Calculated properties

At the DFT (PBEsol) level, LiPd2In in Fm-3m shows a volume of 15 Å³/atom.